Task: estimate the r2SCAN result for the (001) surface of Ta2Nb9 (C2/m) (12.4 Å film).
Answer: mean density of states in a window of roughly ±0.2 eV centred on EF 1.264 states/eV per atom

Q: What does r2SCAN+rVV10 give for a free-standing 2D crystal of rhombohedral Ge1 Mn1 Te3 (R3̄, No. 148) (2 layers)?
A: The mean density of states in a window of roughly ±0.2 eV centred on EF is 0.418 states/eV per atom, the spin polarization ratio near the Fermi energy is 99.86 % and the highest spin magnetic moment among all atomic sites is 4.278 μB.